Calculated properties

Calculations on acetone adsorbed on amorphous SiO2 with 2.1 OSiMe3 and 2.1 OH per nm² (coverage 0.69 per nm², intact) with r²SCAN+rVV10 (remark: not checked against measurements; distant slab atoms move, so it may depend on the cell's size; one small patch, and a learned potential made the glass; the surface is metastable, as it has a lower form; at best metastable, as a reacted form is lower in r2SCAN+rVV10) yield an adsorption energy (negative if bound) of -0.71 eV. Calculations on ZrCl4 adsorbed on a freestanding graphene sheet (coverage 0.77 per nm², intact) with rev-vdW-DF2//r²SCAN+rVV10 (remark: not checked against measurements) yield an adsorption energy (negative if bound) of -0.40 eV. With optB88-vdW//rev-vdW-DF2, we obtain for Cu(iPr-amd) adsorbed on Al-terminated θ-CuAl2(001) precovered with 21.9 Cu per nm² (1.83 nm² cell, iPr-amd: N,N'-diisopropylacetamidinate) (remark: the same calculation in rev-vdW-DF2 missed its lab check on clean surfaces; the surface itself rearranges; the layer rearranges into a lower form than its reference; the layer is metastable) an adsorption energy (negative if bound) of -4.53 eV and a change in adsorption energy from the clean surface (positive if weaker) of -0.10 eV. With rev-vdW-DF2//r²SCAN+rVV10, we obtain for acetic acid (HAc) on a bare (110)-oriented InP substrate (coverage 0.68 per nm², intact) (remark: the same calculation in r2SCAN+rVV10 missed its lab check) an adsorption energy (negative if bound) of -0.94 eV. With HSE06-D3//r²SCAN+rVV10, we obtain for NH3 adsorbed on amorphous Si3N4 with 4.3 F and 4.3 NH per nm² (coverage 0.86 per nm², intact) (remark: not checked against measurements; one small patch, and a learned potential made the glass; the surface is metastable, as it has a lower form) an adsorption energy (negative if bound) of -0.79 eV. Calculations on Mo(C6H6)2 adsorbed on hydroxylated m-ZrO2(-111), 4.5 bridging OH nm⁻² (coverage 0.75 per nm², intact) with rev-vdW-DF2//r²SCAN+rVV10 (remark: not checked against measurements) yield an adsorption energy (negative if bound) of -0.74 eV. With rev-vdW-DF2//r²SCAN+rVV10, we obtain for H2O adsorbed on hydroxylated m-HfO2(001), 7.6 bridging OH nm⁻² (coverage 0.95 per nm², intact) (remark: not checked against measurements) an adsorption energy (negative if bound) of -0.84 eV. With r²SCAN+rVV10//rev-vdW-DF2, we obtain for NHCHCHNH* on Al/Ni-terminated NiAl(110) (remark: the same calculation in rev-vdW-DF2 missed its lab check) an adsorption energy (negative if bound) of -2.60 eV and a formation energy (against NH3(g), CH4(g) and H2(g)) of 2.77 eV. With r²SCAN+rVV10//rev-vdW-DF2, we obtain for O2 adsorbed on the Rh(111) surface with 1.9 preadsorbed EtCp ligands per nm² (1.57 nm² cell) (remark: the same calculation in rev-vdW-DF2 missed its lab check on clean surfaces; the slab's lower magnetic state isn't used) an adsorption energy (negative if bound) of -2.00 eV. Calculations on SiMe3Cl adsorbed on chlorinated rutile TiO2(110), with 2.6 terminal Cl and 2.6 bridging Cl per nm² (coverage 0.87 per nm², intact) with ωB97M-V//r²SCAN+rVV10 (remark: not checked against measurements; depends on the slab's thickness) yield an adsorption energy (negative if bound) of -0.89 eV. Calculations on SiH3(NiPr2) adsorbed on bare α-Al2O3(0001) (coverage 0.73 per nm², intact) with r²SCAN+rVV10 (remark: not checked against measurements; at best metastable, as a reacted form is lower in r2SCAN+rVV10) yield an adsorption energy (negative if bound) of -1.92 eV. With r²SCAN+rVV10, we obtain for (2,4-dimethylpentadienyl)(ethylcyclopentadienyl)ruthenium adsorbed on Ru(0001), with a quarter layer of O in hcp hollows (2×2) (coverage 0.99 per nm², intact) (remark: not checked against measurements) an adsorption energy (negative if bound) of -1.59 eV. With RPBE//rev-vdW-DF2, we obtain for SiCl3I* on Si-terminated NiSi2(111) (remark: the same calculation in rev-vdW-DF2 missed its lab check) an adsorption energy (negative if bound) of 0.27 eV and a formation energy (against HCl(g), SiH4(g), HI(g) and H2(g)) of -2.35 eV. With r²SCAN+rVV10, we obtain for iPrOH adsorbed on hydroxylated wurtzite ZnO(10-10), with 3.0 terminal OH, 3.0 bridging OH and 3.0 H2O per nm² (coverage 0.75 per nm², intact) (remark: not checked against measurements) an adsorption energy (negative if bound) of -0.86 eV. Calculations on CH3Br* on Si-terminated NbSi2(10-12) with rev-vdW-DF2 (remark: this method missed its lab check) yield an adsorption energy (negative if bound) of -0.51 eV and a formation energy (against CH4(g), HBr(g) and H2(g)) of 0.25 eV. Calculations on SiMe3(NMe2) adsorbed on hydroxylated bixbyite Y2O3(111), with 3.1 bridging OH per nm² (coverage 0.52 per nm², intact) with RPBE-D3//r²SCAN+rVV10 (remark: not checked against measurements) yield an adsorption energy (negative if bound) of -0.89 eV.